Computed values

With optB88-vdW on rev-vdW-DF2 geometries, we obtain for an ordered monolayer of the phosphonic acid C18H39O3P (R-PO(OH)2 → RPO3H* + H*, R = octadecyl, H* on a surface anion) on pristine (110) face of RuO₂ (3.4 molecules per nm², 2 per cell) (remark: not checked against measurements; r2SCAN+rVV10's magnetism here may be an artefact; a proton has passed between the heads, so the equation gives their average form; without spin, though the layer may be magnetic) a monolayer formation energy per molecule from the uncoated substrate and the vapor (negative values favorable) of -5.19 eV. Calculations on the second transition state in the aqueous cleavage of the Si-Si bond of SiH(OSiH3)2-SiH3 (a cluster model of silicon's native oxide) by F⁻ with NH4⁺ (3 further explicit waters, etchant at 1 mol/L, its parts already together, associative path; at this point: Si-Si breaks) with ωB97M-V/SMD//B3LYP-D4 yield a Wiberg bond index of the Si–Si bond to the leaving group of 0.35, an IAO partial charge of the central Si of 1.59 e and a net atomic charge of the leaving Si from IAO population analysis of -0.19 e. Calculations on one He atom in a-CaMgSi₂O₆ (at one cell's bottleneck, centred 1.92 Å from the nearest atom of the undisturbed glass, closest contact He to Ca 2.14 Å) with transition-state theory on r2SCAN+rVV10 (remark: not checked against measurements; a learned potential made the glass; bonds of the glass change; what the saddle joins is unconfirmed; the barrier is only a lower bound for its path; uncertain by an order of magnitude or more; a real film may be far more permeable) yield a common logarithm of that cell's permeation coefficient in mol/(m s Pa) for a dilute gas at 25 °C of -28.8, a common logarithm of that cell's permeation coefficient in mol/(m s Pa) for a dilute gas at 200 °C of -23.1, a common logarithm of that cell's permeation coefficient in mol/(m s Pa) for a dilute gas at 400 °C of -20.2 and a common logarithm of that cell's permeation coefficient in mol/(m s Pa) for a dilute gas at 900 °C of -17.3. Calculations on a Cl atom (in Cl4Ta; bonded to Ta; Cl-Ta 2.42 Å) of reacted TaCl5 (split into Cl4Ta (on O and Zn) and Cl (on Zn)) on hydroxylated wurtzite ZnO(0001) surface with 5.6 OH per nm² in bridge sites (coverage 0.92 per nm²) with PBEsol ΔSCF on r2SCAN+rVV10 geometries (remark: its lab check passed, but had no case like this; the slab has an unscreened polarization field; the slab's own field lowers the top's lines by roughly 0.2 eV against the substrate's; other products may be lower) yield a Cl 2p3/2 core-level binding energy (CLBE, from the surface's pre-adsorption vacuum level, aligned to one measured peak) of 201.29 eV. With r2SCAN+rVV10, we obtain for polar orthorhombic (Pca21) ZrO2 with Ba on 3.12% of the cation sites and Ta on 6.25% of the cation sites (stress-free, one quasi-random Zr29Ta2BaO64 cell, uniform polarization reversal with the polar and spacer layers swapping roles) a VTS per cation of 34.49 Å^3 and a calculated energy gap (at the transition state) of 4.29 eV. With PBE0-D3(BJ) on r2SCAN+rVV10 geometries, we obtain for one Cl2 molecule in amorphous SiO2 with one OH group to six Si (modelled as Si36O75H6) (remark: not checked against measurements; the glass is a bond-switching model; in some cells a lower path may be missing, or counted from a lower form of the glass) a gas permeation barrier, taken as the maximum insertion energy along the easiest path through the glass with respect to the free gas (median of 5 supercells) of 1.36 eV and a median migration energy Em of 5 model cells (deepest site to the peak of the lowest-barrier path across the glass) of 1.94 eV. With hybrid DFT (HSE06), we obtain for a Sn–Au defect pair (SnSi–AuSi) in silicon (charge 0, spin 1/2, about Cs symmetry, nucleus: Au with 3 Si at 2.36 to 2.40 Å and 1 Sn at 2.67 Å, part of the defect, 2.4 Å from the atom with the most spin) (remark: transition-metal guests' couplings missed their lab check; the orbital term is left out, and may be large) an A(¹⁹⁷Au) principal value (smallest in magnitude) of 8.19 MHz, a middle-magnitude ¹⁹⁷Au hyperfine A-tensor eigenvalue of -43.0 MHz, an A(¹⁹⁷Au) principal value (largest in magnitude) of -58.5 MHz and a core-polarization contribution to the isotropic ¹⁹⁷Au hyperfine coupling of -3.84 MHz. Calculations on antipolar orthorhombic (Pbca) Hf0.75Zr0.25O2 with Sc on 12.5% of the cation sites and compensating vacancies on 3.12% of the O sites (stress-free, one quasi-random Hf21Zr7Sc4O62 cell) with r2SCAN+rVV10 yield an average QTAIM atomic charge of Sc of 2.12 e, an average QTAIM atomic charge of Hf of 2.72 e, an average QTAIM atomic charge of Zr of 2.68 e and an average QTAIM atomic charge of O of -1.36 e. With DFT (LDA), we obtain for a GaSe-type In₂SeTe bilayer in AbbA CbbC stacking with the layers facing each other through their Se planes, each layer Se-In-In-Te from the interface outward (sites lettered from the bottom, anions in capitals) (remark: not checked against measurements) a VB edge position relative to E_vac on the upper side of -5.302 eV and a conduction band minimum relative to the top vacuum level of -4.550 eV. Calculations on rock salt AlN with Ca on 12.5% of the cation sites and compensating vacancies on 4.17% of the N sites (stress-free, one quasi-random Al42Ca6N46 cell) with DFT (LDA) (remark: not checked against measurements) yield an a-axis lattice parameter of 4.136 Å. With rev-vdW-DF2 on r2SCAN+rVV10 geometries, we obtain for one Zr atom on a free-standing 1H-MoSe₂ sheet with an O impurity on one Se site of the upper surface (remark: the same calculation in r2SCAN+rVV10 missed its lab check; a lower state that displaces an atom of the sheet isn't counted) an Eb at the lowest-energy site, relative to the free atom (positive = bound) of 4.45 eV and a ΔE_min (ref. adatom on pristine sheet) of -1.87 eV. Calculations on adsorbed Al(C₂H₅)(acac) on the mixed Al/Ru-terminated RuAl(110) surface (acac: acetylacetonate) with rev-vdW-DF2 yield a net charge of the adsorbed species by Bader analysis of -0.52 e, a work function change upon adsorption at one adsorbate per 1.77 nm² of -0.52 eV and a highest unscaled harmonic adsorbate frequency ω_max of 3048 cm-1. With binary-encounter-Bethe (BEB) theory on G0W0 levels//ωB97X-D3(BJ), we obtain for gaseous chd (name: 1,3-cyclohexadiene) (remark: not checked against measurements) a total electron impact ionisation cross-section at 10 eV of 0.327 Å², a total electron impact ionisation cross-section at 12 eV of 0.864 Å², a total electron impact ionisation cross-section at 15 eV of 2.46 Å², a total electron impact ionisation cross-section at 20 eV of 5.80 Å², a total electron impact ionisation cross-section at 30 eV of 10.8 Å² and a total electron impact ionisation cross-section at 50 eV of 14.7 Å². With r2SCAN ΔSCF on r2SCAN+rVV10 geometries, we obtain for a surface Al atom (bonded to 3 N, and to O of the adsorbate; 1.7 Å below the adsorbate-free surface's top heavy atom) beside intact adsorbed MeOH on AlN(0001) with 3/4 ML of F (1 ML = one per top-layer Al atom) (coverage 1.00 per nm²) (remark: its lab check passed, but had no case like this; the slab has an unscreened polarization field; the slab's own field lowers the top's lines by roughly 0.55 eV against the substrate's; a bond of the surface opens) an Al 2p3/2 binding energy shift relative to the substrate peak of 0.34 eV and an initial-state part of BE(Al 2p3/2) − BE(substrate Al 2p3/2) of 0.06 eV. Calculations on Ru(CO)₄* → Ru(CO)₃* + CO* on Ru(0001) with 7.9 CO/nm² preadsorbed (1.02 nm² cell) with r2SCAN+rVV10//rev-vdW-DF2 (remark: the same calculation in rev-vdW-DF2 missed its lab check on clean surfaces' barriers; a ligand is bound by another atom than usual; only an estimate, as no saddle converged) yield an activation energy (Ea) relative to the adsorbed reactant state of 0.29 eV. With DFT (PBEsol), we obtain for the band of the rock of CH3 bonded to N (the 3rd highest in wavenumber of 3 such; 2 modes per cell) at the reacting site after the step N-H* + Mo(NtBu)2(NMe2)2 → N-Mo(NtBu)2(NMe2)* + HNMe2 on (0001) surface of β-Si₃N₄ bearing 6.0 NH₂ and 6.0 NH per square nanometer (1.5 nm² cell) (remark: such values missed their lab check in r2SCAN+rVV10; the product may have lower forms) an ω_harm (intensity-weighted mean) of 1033 cm-1. Calculations on the SiF₃CH₃* → SiF₂CH₃* + F* step on ZrSi₂(021) with Si termination and axes c < a < b with optB88-vdW//rev-vdW-DF2 (remark: not checked against measurements) yield an energy change of the surface reaction, each species adsorbed on its own of -0.64 eV. With DFT (r2SCAN), we obtain for Na-Al co-doped wurtzite ZnO with 25% Na and 25% Al on the cation sites (stress-free, one quasi-random Zn24Na12Al12O48 cell, single domain) (remark: not checked against measurements) a piezoelectric stress coefficient e33 of 1.26 C/m², a piezoelectric stress coefficient e31 of -0.43 C/m², a piezoelectric stress coefficient e15 of -0.37 C/m² and an effective e31 of a clamped film of -1.08 C/m². Calculations on a substitutional Cu impurity at the Ti site (CuTi) in rutile (titanium dioxide) (net spin 4 μB at charge +1 and 3 μB at charge 0) with HISS + one-dimensional multiphonon theory with HSE06 coupling (remark: the same atoms are lower as another defect; a real capture probably passes through an excited state; depends on the cell's size; the host also self-traps holes; from an extrapolated curve; such values missed their lab check badly, and real capture can be far faster) yield a direct multiphonon hole capture cross-section at 300 K, charge state 0 of 6.5e-15 cm². Calculations on one Ni atom filling a single Si vacancy 1.9 Å beneath the Co/Si-terminated (110) facet of CoSi₂ (Ni relaxes off the site) with rev-vdW-DF2 (remark: this method missed its lab check on pure metals) yield a ΔE_subst with ferromagnetic Ni(s) as source and Si(s) as sink of 0.88 eV and a seg. energy (ref. like site at depth 3.8 Å, negative favors this site) of -0.07 eV. With DFT (PBEsol), we obtain for Co diffusion along the coincidence interface of Cu(111) with Ta-terminated trigonal Ta2N(0001) (matched at 13:9 surface cells, rotated by 13.9°, Ta2N strained by -1.2% and -1.2%) (remark: the same calculation in r2SCAN missed its lab check; an idealized interface) an Arrhenius activation energy for diffusion along [1̄01], including any point-defect formation term of 1.74 eV, an Arrhenius activation energy for diffusion along [12̄1], including any point-defect formation term of 1.74 eV, an activation energy difference relative to bulk diffusion, along the easiest direction of -0.62 eV and an activation energy in the easiest direction minus the bulk value, plus the segregation energy of -1.05 eV. Calculations on I loss from SiH₂I₂* to give SiH₂I* and I* on the Si-terminated (112) facet of tetragonal-phase MoSi₂ already carrying 8.1 Cl adatoms per nm² (1.24 nm² cell) with harmonic transition-state theory on RPBE//rev-vdW-DF2 (remark: the surface itself rearranges; the layer rearranges into a higher form than its reference, and a lower one may exist; the layer rearranges into a lower form than its reference; the layer has a lower arrangement that the search missed; may include a further rebuilding of the surface; the barrier may be too low, as DFT didn't follow the whole path) yield a log10 of the reverse rate constant in s⁻¹ at 300 °C, per site at unit coverages of 8.7. With PBEsol on r2SCAN geometries, we obtain for diffusion of interstitial Na in Ti₂CN (I4₁/amd, No. 141) (an ordered alloy) (remark: not checked against measurements) a migration barrier in all three dimensions of 0.65 eV and a highest saddle-point energy along the Na diffusion path relative to bulk Na of 10.64 eV. Calculations on an F atom (bonded to 2 Hf of the surface) of reacted F2 (split into 2 × F (on Hf)) on fluorinated monoclinic HfO2(001), with 7.6 bridging F per nm² (coverage 0.95 per nm²) with PBEsol ΔSCF on r2SCAN+rVV10 geometries (remark: its lab check passed, but had no case like this; one of several forms of this termination; the surface is metastable, as it has a lower form; other products may be lower) yield a F 1s core-level binding energy (CLBE, from the surface's pre-adsorption vacuum level, aligned to one measured peak) of 691.07 eV.